Calculated properties

stack of orthorhombic Hf0.5Zr0.5O2 between TiN(111) electrodes with 5.6 more O per nm² by PBEsol (remark: one small model of the interface) → excess Bader electrons on the electrode per unit interface area -9.42 per nm²